Computed values

When a sheet of K2O (on the lattice of Tl2O) is calculated with r²SCAN, the softest optical mode frequency at q = 0 (negative if unstable) is 141.2 cm⁻¹.
When Ca2FeO3Br (P4/nmm) is calculated with rVV10 (remark: not the ground state), the softest optical mode frequency at q = 0 (negative if unstable) is 37.18 cm⁻¹.